vdW-DF2 gives Zn2Hg3Se5 in #8 (+1% [100] uniaxial strain) an energy relative to the unstrained cell of 0.429 meV/atom and a uniaxial stress, positive in tension of 0.480 GPa. r²SCAN predicts that InMg2SbN4 in #31 has a volume of 13.9 Å³ per atom. r2SCAN+D3(BJ)+SOC predicts that SnRh2Ba in #59 has a formation energy of -0.46 eV per atom. N12-SX gives Zr2TiS4Se2 in P3m1 (+2% uniaxial strain along [11-20]) a calculated smallest direct gap of 0.727 eV. OFR2 gives NiMn5 in #189 a formation energy of 0.04 eV per atom. r²SCAN gives Cu3FeMg2 in #166 (remark: not the ground state) a density of 5.676 g/cm³, a mean distance to the nearest neighbour of 2.600 Å, a lattice constant a of 4.998 Å, a lattice constant c of 11.97 Å and a mean distance from the Fe site to its 6 nearest neighbours of 2.462 Å. PET-MAD-S 1.6 (machine-learned potential) predicts that Cu5Hg in #189 has a bulk modulus of 117 GPa. PET-OMat-S (machine-learned potential) gives HfO2 in #225 (constrained to the NpO2 lattice) a bulk modulus of 89 GPa. As measured, unstrained HfO2 (PbCl2 type, Pnma) has a bulk modulus of 340 GPa. MACE-MPA-0 (machine-learned potential) gives Al2PtNiCo3Ti3 in #8 (-1.2% [010] uniaxial strain) an energy relative to the unstrained cell of 0.737 meV/atom and a uniaxial stress, positive in tension of -1.371 GPa. HSE06 predicts that ZrHgCu2S2Te2 in #5 has a lattice constant a of 13.15 Å, a lattice constant b of 5.906 Å, a lattice constant c of 5.921 Å, a density of 5.942 g/cm³, a mean distance to the nearest neighbour of 2.460 Å and a β of the conventional cell of 116.2 °. r2SCAN+D3(BJ) gives hexachlorobenzene (C6Cl6) a hole mass (harmonic mean over directions) of 1.555 m_e. PBEsol gives Fe7Ni2 in P-3m1 (+2.4% biaxial strain in the (0001) plane) a density of states within about 0.2 eV of the Fermi level of 1.104 states/eV per atom, a spin polarisation near the Fermi level of -67.45 %, a largest spin moment on one atom of 2.647 μB, a magnetocrystalline anisotropy (positive for an easy axis) of -0.030 meV/atom, a magnetocrystalline anisotropy per volume (positive for an easy axis) of -0.425 MJ/m³ and an orbital moment of the most magnetic element of 0.049 μB.